Simulation summary

GGA-PBEsol gives a neutral Si vacancy in alpha-cristobalite SiO2 in P41212 (24-atom cell, O-rich) a ΔEf of 7.39 eV.
GGA-PBEsol predicts that Li2CuO2 in C2/m has a unit-cell parameter a of 4.683 Å, a unit-cell edge length b of 9.147 Å and a c-axis length of 2.884 Å.